When SrIr2Si2 in I4/mmm, tetragonal (+3% uniaxial strain along [100]) is calculated with HSE06, the calculated bandgap is 0.00 eV. When Zn3HgSe4 in Pmm2 (Pmm2 order) is calculated with PBE0, the calculated bandgap is 2.16 eV. When VWMn4 in P-3m1, trigonal (on the lattice of NbWMn4) is calculated with HSE06, the calculated bandgap is 0.00 eV. When Ba2HfOS3 in Immm (-1% biaxial strain in the (001) plane) is calculated with evGW0@r2SCAN, the calculated bandgap is 3.14 eV.